Calculated properties

rev-vdW-DF2//r2SCAN+rVV10 predicts that HfCl4 adsorbed on a full inhibitor layer of diethyl disulfide (bound by Et2S2 → 2 C2H5S*; 2.7 per nm²), less one molecule per cell, on pristine W(110) (1.48 nm² cell) (remark: not checked against measurements; it binds more strongly between the inhibitors) has a molecular adsorption energy (negative if bound) of -0.50 eV. r2SCAN+rVV10 predicts that isopropanol adsorbed on amorphous Si3N4 with 4.3 NH2 and 4.3 NH per nm² (1.16 nm² cell) (remark: not checked against measurements; one patch of a glass that a learned potential made; the slab has a lower form) has a molecular adsorption energy (negative if bound) of -0.91 eV.